DFT results

near-interface V_Si at SiO2/4H-SiC(11-20), at a depth of 6.8 Å in the 4H-SiC from interface 1, site bound to 4 C by hybrid DFT (HSE06) (remark: one site in one model; the defect moves or rebonds away from this site; this method missed its lab check) => C-13 A_iso for the atom with the most unpaired spin in the 0 charge state 63.2 MHz